At the HSE06 hybrid DFT level, Hf<sub>3</sub>Rb<sub>2</sub>Te<sub>7</sub> [P6<sub>3</sub>/m, #176] shows a computed minimum direct band gap of 1.32 eV. At the RPBE level, CuNiLa(101) surface [Pnma, #62] shows a non-dissociative N<sub>2</sub> adsorption energy with the RPBE functional of -0.44 eV. According to r2SCAN meta-GGA, NiTaP [Pnma, #62] has a total magnetic moment per atom of 0.00 μB per atom. At the G0W0 with spin-orbit coupling level, Cs2Se2 [Pbam] shows a computed band-gap energy of 3.17 eV. At the HSE06 with spin-orbit coupling level, MoW<sub>3</sub>S<sub>8</sub> [P-6m2, #187] shows a difference between the direct and fundamental band gaps (HSE06+SOC) of 0.37 eV and a decrease in the HSE06 bandgap on including SOC of 0.03 eV. According to r²SCAN+rVV10, B<sub>4</sub>As<sub>3</sub>P [Pmn2<sub>1</sub>, #31] has a formation energy per atom of -0.20 eV atom⁻¹. According to r2SCAN meta-GGA, Fe<sub>2</sub>CaSi<sub>2</sub>(001) surface [I4/mmm, #139] has a work function Φ of 2.16 eV. At the derived from a search for surface states (r²SCAN) level, BeSi4O9 [Cc] shows a bulk bandgap retention at the surface with a semilocal functional of 99 %. According to r2SCAN meta-GGA, antiperovskite AlLa<sub>3</sub>N(211) surface has an E<sub>surf</sub> of 1.01 J/m². According to r²SCAN+D4, Bi10Se3 [R-3m] has a total magnetic moment per atom of 0.00 μB per atom. According to r2SCAN meta-GGA, the (10-1) surface of Hf15WO32 [P1] has an E<sub>surf</sub> of 1.60 J/m². At the r²SCAN+U level, Li2Ni3O2F4 [C2/m] shows a D<sub>calc</sub> of 4.60 g/cm³ and a decomposition energy ΔE<sub>d</sub> (compound minus competing phases) of 62 meV/atom.